## Bi1 Li1 O2 in Ibam
r2SCAN+D4 results
E_f: -1.63 eV per atom

## Br1 S1 Y1 in Pmmn
r2SCAN results
E_f: -2.31 eV per atom

## Ge1 Mg1 Sr1 in Pnma
r2SCAN results
E_f: -0.63 eV per atom

## ordered KTa0.5Nb0.5O3 in R3m
r2SCAN+rVV10 results
E_f: -2.90 eV per atom

## F6 Li1 Pa1 in Fm-3m
r2SCAN results
E_f: -3.82 eV per atom

## La2 Ni2 Yb1 in Cmmm
r2SCAN results
E_f: -0.22 eV per atom

## SrY3As3 in P4/mmm
r2SCAN+rVV10 results
E_f: -1.52 eV per atom

## Bi1 Cd1 Sb1 Sr1 in I4/mmm
r2SCAN+rVV10 results
E_f: -0.66 eV per atom